According to DFT (LDA), InGaSSe (Pmn21) (+2% biaxial strain in the (001) plane, other dimensions held) (remark: doubtful: it relaxed to a cell whose proportions differ from the given one's by over 8%) has a hole effective mass (harmonic mean over directions) of 0.500 mₑ, an elastic strain energy of 4.449 meV per atom and a mean biaxial stress (tension positive) of 1.514 GPa.
At the DFT-HSE06 level, CaBi3Fe3TiO12 (#146) shows a volume of 12 A^3/atom.
According to r2SCAN+D3(BJ), Hf3Zr2VN6 (#156) (+1% biaxial strain parallel to (0001)) has a volume of 11 A^3/atom.
According to DFT-HSE06, PtZn7Ni (#42) (lattice parameters set to PtZn7Ag values) has a D(E) averaged from about 0.2 eV below to about 0.2 eV above EF of 0.271 states/eV per atom.
According to DSH, K2HfPoO6 (#225) has a calculated direct band gap of 3.126 eV.
At the DFT-PBEsol level, Pb2MgSi2O7 (#113) shows an average electron effective mass of 0.38 mₑ.
According to DFT-r2SCAN, BaCu2Ga2 (P4/nmm) has a formation energy from the elements of -0.2 eV per atom.
At the DFT-HSE06 level, FePd2Ni (P2/m) shows a D(E) averaged from about 0.2 eV below to about 0.2 eV above EF of 0.303 states/eV per atom, a spin polarization around the Fermi energy of -33.29 % and a highest spin moment of any atom of 3.445 μ_B.
According to CHGNet 0.3.0 (machine-learned potential), Fe5CoRh2 (#139) (-1.5% biaxial strain parallel to (001)) has a volume of 13 A^3/atom.
According to r2SCAN+D3(BJ), CF4 (#43) has an average electron effective mass of 0.67 mₑ.
According to DFT-PBEsol, TiRh6Ga (#123) has a volume of 14 A^3/atom.
According to r2SCAN+rVV10, Nb2Cr2CN2 (#44) has a net spin moment of 0.6 μB/atom.
At the WC level, Sc2FeCo3 (#166) (-0.8% biaxial strain parallel to (0001)) shows a net spin moment of 0.4 μB/atom.
According to HSE06+D3(BJ), C6H14P4O4Te2 (#2) has a calculated direct band gap of 1.241 eV and a hole effective mass (harmonic mean over directions) of 1.778 mₑ.
At the DFT-PBEsol level, Co2NiCu3Sn2 (#6) (uniaxial strain ε = -0.5% along [001]) shows a lattice parameter along the a axis of 4.646 Å, a length of lattice vector b of 4.226 Å, a lattice parameter c of 5.289 Å, a calculated density of 9.667 g/cm³, a mean nearest-neighbor separation of 2.548 Å and a d_min(Co–first shell) of 2.520 Å.
At the MACE-MPA-0 (machine-learned potential) level, Fe2Co3Ga (#164) shows a volume of 12 A^3/atom.
At the WC level, ZrScC4 (#191) (lattice parameters set to ZrScB4 values) shows a D(E) averaged from about 0.2 eV below to about 0.2 eV above EF of 0.375 states/eV per atom.
At the r2SCAN+D3(BJ)-ATM level, C7H4Br2Se (P21/m) (remark: doubtful) shows an average electron effective mass of 1.41 mₑ.
At the optB86b-vdW level, V2MoTe6 (#12) (uniaxial strain ε = +0.75% along [100]) shows a D(E) averaged from about 0.2 eV below to about 0.2 eV above EF of 0.425 states/eV per atom.
According to DFT-r2SCAN, MnFe2Ni (P4/mmm) (-1.6% biaxial strain in the (001) plane) (remark: doubtful) has a volume of 12 A^3/atom.
According to PET-OMat-S (machine-learned potential), CaAuGa6 (#123) (at 10 GPa) has a volume of 18 A^3/atom.
At the DFT-r2SCAN level, WMo4Al3 (I4/mcm) shows a formation energy from the elements of -0.1 eV per atom.
According to DFT-PBEsol, IrRh5Al8 (#10) has a D(E) averaged from about 0.4 eV below to about 0.4 eV above EF of 0.426 states/eV per atom.
At the DFT-r2SCAN level, Na2CrO4 (R-3) (+1% biaxial strain in the (0001) plane) shows a static dielectric constant of 6.